Computed values

At the PET-MAD-S 1.6 (machine-learned potential) level, Ta5NbCd3Ag [Amm2, orthorhombic] shows a VRH shear modulus G of 53.16 GPa, an aggregate Young's modulus Y (VRH) of 140.5 GPa, a frequency of the highest optical mode at Γ in the computed cell of 216.4 cm-1, a mixing energy relative to Ta6Cd3Ag and Nb6Cd3Ag in the Amm2 structure of 1.735 meV per atom, a VRH Poisson's ratio of 0.321 and a longitudinal wave speed cL in a polycrystal of 3.959 km s⁻¹.
At the PET-OMat-S (machine-learned potential) level, Ir3ZnGa2 [P4/mmm, tetragonal] shows a VRH shear modulus G of 88.23 GPa, an aggregate Young's modulus Y (VRH) of 232.1 GPa, an elastic stiffness constant C11 of 335.7 GPa, an elastic stiffness constant C12 of 149.2 GPa, an elastic stiffness constant C13 of 147.4 GPa and an elastic stiffness constant C33 of 324.1 GPa.